{"compound": "diamond cubic Si", "space_group": "Fd-3m", "system": "Zn on Si's site next to interstitial C, charge -1, spin 1/2, about C2v symmetry, nucleus: Si with 4 Si at 2.33 to 2.36 Å, 3.19 Å from the atom with the most spin, mean of 4 alike", "method": "PBEsol on HSE06 geometries", "remark": "a lower, rearranged state exists", "net spin on the atom (in its Voronoi cell) [electrons]": 0.029}
{"compound": "4H-SiC", "system": "boron–fluorine defect pair (B_C–F_C), 4H polytype, charge +1, spin 1/2, on the quasi-cubic site of C and the quasi-cubic site of C, about C1 symmetry, nucleus: Si with 3 C at 1.84 to 1.86 Å, with the most spin", "method": "r2SCAN on HSE06 geometries", "remark": "this charge is never the stable one", "net spin on the atom (in its Voronoi cell) [electrons]": 0.331}